α-cristobalite SiO2(101) with 4.9 single silanols per nm², reaction O-H* + BCl3 → O-BCl2* + HCl (first ligand exchange), 1.63 nm² cell; ωB97M-V//r2SCAN+rVV10 with a CCSD(T) cluster correction (remark: r2SCAN+rVV10 missed its lab check on barriers; a lower path may exist; other bonds change too); Ea from the adsorbed state: 0.41 eV; effective energy barrier including the desorption step (largest climb from any state to any later state): 0.41 eV
bare rutile SnO2(110), ligand transfer O* + SiF4 → O-SiF3* + F*, which hands F to a top Sn atom (originally bonded to 5 O), 1.29 nm² cell; rev-vdW-DF2//r2SCAN+rVV10 (remark: not checked against measurements; sensitive to the slab's thickness); Ea from the adsorbed state: 0.00 eV; relative energy of the transition state, with the separated reactants as zero: -0.60 eV; activation energy of the reverse reaction: 0.86 eV; overall barrier (largest rise from any state to a later one): 0.00 eV
(01-12) surface of GaF3 with one extra GaF3 unit, ligand transfer F* + SiCl4 → Cl* + SiFCl3, which hands Cl to the added Ga atom (originally bonded to 6 F), 2.01 nm² cell; r2SCAN+rVV10 (remark: this method missed its lab check on barriers; the barrier may be largely the molecule's release from another site); Ea from the adsorbed state: 0.76 eV; relative energy of the transition state, with the separated reactants as zero: 0.04 eV; reverse barrier height referenced to the adsorbed products: 0.33 eV
Si(100)-(2×1), with one H on each dimer atom, reaction Si-H* + InMe2(dmp) → Si-InMe(dmp)* + CH4 (ligand exchange on a hydrogen-ended surface; dmp = 3-dimethylaminopropyl), 1.18 nm² cell; RPBE//r2SCAN+rVV10 (remark: not checked against measurements); activation energy Ea measured from the adsorbed state: 1.35 eV; energy of the activated complex with the isolated reactants taken as zero: 1.76 eV; reverse activation barrier Ea,r with respect to the adsorbed products: 1.91 eV
clean strained Si(001)-(2×1), ε∥ = −1.5%, reaction Ga (adatom) + Si (top layer) → Ga (top layer) + Si (adatom) (an adatom's exchange into the top layer), 2.29 nm² cell; rev-vdW-DF2//r2SCAN+rVV10 (remark: not checked against measurements); E_act, greatest rise from an energy minimum to a first-order saddle point: 1.54 eV; backward barrier, largest climb from a minimum to a saddle: 0.85 eV
hydrogen-covered germanium (110) surface, reaction GaCl3(g) + H* → GaCl2* + HCl(g) (exchange with a surface group; the two bonds swap partners) at a surface Ge atom, 1.36 nm² cell; rev-vdW-DF2//r2SCAN+rVV10 (remark: not checked against measurements); Ea from the adsorbed state: 1.30 eV; ΔE‡ measured from the infinitely separated reactants: 0.65 eV; Eb,rev referenced to the adsorbed products: 0.88 eV; effective energy barrier including the desorption step (largest climb from any state to any later state): 1.30 eV
clean AlN(0001)-2×2 with Al adatoms, reaction PH3(g) → PH2* + H* (dissociative adsorption; PH2 goes to the Al rest atom and H to the Al adatom) at an adatom and the nearest rest atom (bare Al and bare Al), 1.00 nm² cell; RPBE//r2SCAN+rVV10 (remark: r2SCAN+rVV10 missed its lab check on barriers; a lower path may exist; one fragment hasn't reached its own site); activation energy Ea measured from the adsorbed state: 0.64 eV; energy of the activated complex with the isolated reactants taken as zero: -0.07 eV
hydroxylated α-Al2O3(0001) surface with 15.3 nm⁻² of bridging OH, reaction O-H* + GeMe4 → O-GeMe3* + CH4 (first ligand exchange), 1.37 nm² cell; rev-vdW-DF2//r2SCAN+rVV10 (remark: r2SCAN+rVV10 missed its lab check on barriers); activation energy Ea measured from the adsorbed state: 2.45 eV; energy of the activated complex with the isolated reactants taken as zero: 2.05 eV; reverse activation barrier Ea,r with respect to the adsorbed products: 1.57 eV; overall Ea (max. rise from any state to a later state, incl. desorption): 2.45 eV
β-Si3N4(0001) with NH2 and NH coverages of 6.0 and 6.0 nm⁻², etch step (*N)2(*NH)Si(CF3) + HF(g) → (*N)2(*NH)SiF + CHF3(g) (HF replacing CF3), 1.50 nm² cell; rev-vdW-DF2//r2SCAN+rVV10 (remark: r2SCAN+rVV10 missed its lab check on barriers; a higher saddle may lie on the way; a lower path may exist); Ea (from the adsorbed state): 2.48 eV; transition-state energy minus the sum of the isolated reactant energies: 1.79 eV; reverse activation barrier with respect to the adsorbed final state: 3.72 eV
amorphous phase of La2Hf2O7, reaction La-O + NH3 → La-NH2 + H-O of one molecule with one La-O bond, at one 2.55 Å bond picked as typical, with the attacked La bonded to 8 O, and the leaving O to 1 Hf and 3 La at angles of 101°, 111° and 115° to the bond; rev-vdW-DF2 on r2SCAN+rVV10 geometries (remark: barely checked against measurements; a learned potential made the glass; other bonds change too; probably about 0.2 eV too low, to judge by coupled cluster on molecules; the search is unsure in glasses with a metal; the attacked bond doesn't fully break; a higher saddle may lie on the way); reaction barrier measured from the molecule's most stable state beside the bond: 0.15 eV
otherwise adsorbate-free GaN(11-20) surface, reaction H2(g) + C2H5* → H* + C2H6(g) (exchange with a surface group; the molecule's H atom bonds to the surface group's C atom, and the rest of the molecule stays on the surface) at a surface Ga atom, a neighbouring N bears H, 1.14 nm² cell; RPBE//r2SCAN+rVV10 (remark: not checked against measurements); Ea from the adsorbed state: 1.20 eV; ΔE‡ measured from the infinitely separated reactants: 1.26 eV; Eb,rev referenced to the adsorbed products: 1.19 eV; effective energy barrier including the desorption step (largest climb from any state to any later state): 1.26 eV
otherwise adsorbate-free InN(10-10) surface, reaction SiH3* + H* → SiH2* + H2(g) (elimination from an adsorbed fragment; the group's H leaves with the other site's H) at two bonded surface atoms (In-H and N-SiH3), 1.61 nm² cell; r2SCAN+rVV10 (remark: not checked against measurements; no saddle was found); activation energy barrier (Ea): 2.17 eV
LiF(100), ligand transfer F* + GaCl3 → Cl* + GaFCl2, which hands Cl to a top Li atom (originally bonded to 5 F), 1.18 nm² cell; r2SCAN+rVV10 (remark: this method missed its lab check on barriers; no saddle was found; the product has a lower form); Ea from the adsorbed state: 3.68 eV
otherwise H-terminated diamond(001)-(2×1) surface, reaction NH3(g) → NH2* + H* (dissociative adsorption) at the two atoms of one dimer (bare C and bare C), 1.01 nm² cell; rev-vdW-DF2//r2SCAN+rVV10 (remark: r2SCAN+rVV10 missed its lab check on barriers); Ea from the adsorbed state: 0.53 eV; ΔE‡ measured from the infinitely separated reactants: 0.31 eV; activation energy of the reverse reaction: 3.02 eV
clean GaAs(110), reaction AsH3(g) → AsH2* + H* (dissociative adsorption; AsH2 goes to the Ga atom and H to the As atom) at two top atoms that face each other across a trough (bare Ga and bare As), 1.35 nm² cell; rev-vdW-DF2//r2SCAN+rVV10 (remark: r2SCAN+rVV10 missed its lab check on barriers); Ea from the adsorbed state: 0.42 eV; ΔE‡ measured from the infinitely separated reactants: -0.08 eV; activation energy of the reverse reaction: 0.24 eV
amorphous AlOF, ligand transfer F* + HCOOH → HCOO* + HF, which hands HCOO to a top Al atom (originally bonded to 4 F and 2 O), 1.39 nm² cell; RPBE//r2SCAN+rVV10 (remark: r2SCAN+rVV10 missed its lab check on barriers; a higher saddle may lie on the way; one site of one small amorphous model; other bonds change too; the barrier may be largely the molecule's release from another site; the starting site has a lower form); Ea from the adsorbed state: 2.73 eV